{"compound": "trigonal AgAl", "space_group": "P-3m1", "method": "WC", "remark": "doubtful", "N(E) within ~0.2 eV of E_F [states/eV per atom]": 0.321, "average v_F [10⁵ m/s]": 7.111}